[AsO₂(OH)]²⁻ dianion in the aqueous phase, trigonal pyramidal, singlet by ωB97M-V/SMD//B3LYP-D4 with no outer waters -> lowest arsenic–oxido Wiberg bond order 1.00, As–O(oxo) Wiberg bond order (max.) 1.01, As–OH Wiberg bond index 0.56